Simulation summary

Fe5As (space group C2/m) | r²SCAN | volume: 12 Å³/atom
Ba2EuNbO6 (space group Fm-3m) | r²SCAN | occupation n_5p per Ba atom: 5.9 | Ba 5p-band center vs. VBM (occupied states): -11.73 eV | occupation n_5d per Eu atom: 1.4 | Eu 5d-band center vs. VBM (occupied states): -3.10 eV | occupation n_4f per Eu atom: 6.2 | Eu 4f-band center vs. VBM (occupied states): -0.92 eV
K2FrAt3 (space group P-3m1) | r2SCAN+rVV10 | effective mass of electrons: 0.28 m_e
U2Tl2S5 (space group Cmce) | r2SCAN+rVV10 | volume: 25 Å³/atom
C18H14ClP (space group P-1) | r2SCAN+rVV10 | E above hull: 200 meV per atom | atomisation energy per atom: 5.17 eV atom⁻¹ | crystal density: 1.40 g/cm³
ordered Hf0.5Ti0.5Ni (space group P2_1/m) | r²SCAN | ⟨V_Bader⟩(Hf): 14.2 Å^3 | ⟨V_Bader⟩(Ti): 10.4 Å^3 | ⟨V_Bader⟩(Ni): 17.2 Å^3
Zr4Y3 (space group P6_3/m) | r²SCAN | EFG tensor eigenvalue V_zz for Y: 5.11 ×10²¹ V/m² | (V_xx − V_yy)/V_zz at the Y site: 0.74
V2Ti (space group I4/mmm) | r²SCAN | formation energy: 0.0 eV atom⁻¹
Sr5Ag2F12 (space group C2/m) | r²SCAN | electron effective mass along b: 0.67 m_e | m_e* (18° from [100]): 0.71 m_e | electron mass 18° off the ab-plane normal: 0.77 m_e
Cu3Hf2Sc3 (space group Immm) | r²SCAN | formation energy: -0.2 eV atom⁻¹
Mg2Pd6Pt (space group P42/mnm) | r²SCAN | platinum site moment: 0.07 μB
Y5TeSe5 (space group C2/m) | r2SCAN+rVV10 | formation energy: -2.0 eV atom⁻¹